Crystal; Space group; Theory; Result
orthorhombic yttrium rhodium phosphide (Y2RhP); Amm2; DFT-r2SCAN; "4d-projected local density of states at the Fermi level per eV per yttrium atom 0.11; 4d-projected local density of states at the Fermi level per eV per rhodium atom 0.16; 3p-projected local density of states at the Fermi level per eV per phosphorus atom 0.092"
La2Cu3AuGa4; P-4m2; DFT-r2SCAN; "CIELAB lightness 79; redness (a*) 1; CIELAB b* 6; C* value in CIELAB color space 6"
trigonal KCsPH; P3m1; r2SCAN+rVV10; "density-of-states mass of conduction electrons 0.35 m₀; electron effective density of states (Nc) at 300 K 5.3e+18 cm⁻³; energy separation between the two lowest conduction bands 1.30 eV; hole mass 2.1 m₀; hole density-of-states effective mass 3.5 m₀; effective density of states in the valence band at 300 K 1.6e+20 cm⁻³"
AgMnZrS4; Imma; DFT-r2SCAN; "largest spin magnetic moment in an atom-centered sphere 3.73 Bohr magnetons; average spin splitting within 1 eV below the valence band maximum 0.061 eV; average spin splitting in the lowest 1 eV of unoccupied states 0.11 eV; altermagnetic stabilisation energy, min E_other − min EAM 16 meV per magnetic atom"
orthorhombic La6IrIn3 intermetallic; Pnnm; DFT-r2SCAN; "n(In 5s) per atom summed over filled states 1.2; DOS-weighted average of E − EF over occupied In 5s states -5.20 eV; n(In 5p) per atom summed over filled states 2.1; DOS-weighted average of E − EF over occupied In 5p states -1.17 eV"
orthorhombic VFeCoPt intermetallic; Pmmm; DFT-r2SCAN; "elastic constant C44 163 GPa; elastic constant C55 164 GPa; elastic constant C66 147 GPa"
hexagonal Ru3Y3Ge2Si; P-62m; DFT-r2SCAN; absorptive part ε2 of the interband dielectric function averaged from 800 to 2500 nm 24
triclinic C4H14Cl2N2S2Te; P-1; r2SCAN+rVV10; "rigidity modulus 5.7 GPa; Young's modulus E 14.8 GPa; Poisson coefficient 0.30; ρ 1.97 g/cc; bulk modulus (K) 11.5 GPa; universal elastic anisotropy index 0.62"
Sc3Hf3FeBi2; P-62m; DFT-r2SCAN; "first-neighbor distance r(Hf–Fe) 2.63 angstrom; first-neighbor distance r(Sc–Fe) 3.00 angstrom; first-neighbor distance r(Hf–Bi) 3.08 angstrom"
hexagonal ZrCuIn intermetallic; P-62m; DFT-r2SCAN; D(EF) 0.37 per eV per atom
trigonal radium strontium nitride (Ra2SrN2); P-3m1; DFT-HSE06; calculated band gap Eg 0.1 eV
trigonal rubidium sodium scandium fluoride (Rb3Na2ScF9); P-3m1; DFT-r2SCAN; current spin polarization -100 %